1. CsRbAs2S4 (C2): r²SCAN+rVV10 computed band-gap energy 2.07 eV
2. Cs2UBr5Cl (I4mm): HSE06 computed band-gap energy 3.09 eV
3. CeUCu2As2O2 (P4mm): HSE06 computed band-gap energy 0.00 eV
4. BaSc2Ni9 (R-3m): r²SCAN computed band-gap energy 0.00 eV
5. Cu3Mn(SeO3)4 (P-1): r²SCAN+U computed band-gap energy 0.31 eV
6. BaMgBiH (P3m1): r²SCAN+rVV10 computed band-gap energy 1.82 eV
7. ZnGaAlTe4 (I-4): HSE06 computed band-gap energy 1.94 eV
8. Ag2Au6Si (P-62m): r²SCAN computed band-gap energy 0.00 eV
9. CdSeO3 (P21/c): HSE06 computed band-gap energy 5.14 eV
10. La2Ga3Si (Fmmm): r²SCAN computed band-gap energy 0.00 eV
11. AcVO4 (I41/amd): HSE06 computed band-gap energy 4.67 eV
12. YNb2O6 (C2/m): r²SCAN computed band-gap energy 0.00 eV